DFT results

## tetragonal YTi₂Co₂ (space group I4/mmm), (100) face, 12.3 Å slab
HSE results
remark: doubtful: it includes the strain energy of another functional's geometry
surface energy γ: 1.86 J/m^2

## Heusler TiCo₂Al (space group Fm3̄m), (110) face, 8.1 Å slab
EAM (force field) results
surface energy γ: 1.44 J/m^2